Within PET-OMAD-S (machine-learned potential), monoclinic ZrTiSn$_2$S$_8$ in C2/m, monoclinic is found to have a ΔE$_f$ of -0.89 eV per atom.

Within DFT (PBEsol), rhombohedral WTa$_2$VC$_3$ in R3m, rhombohedral is found to have a ΔE$_f$ of -0.46 eV per atom.

AgCu8 in R-3 was studied in PET-OMat-S (machine-learned potential), where its ΔE$_f$ equals 0.05 eV per atom.

trigonal BaSrIn$_2$P$_2$ in P$\bar{3}$m1, trigonal was studied in DFT (r2SCAN), where its ΔE$_f$ equals -0.80 eV per atom.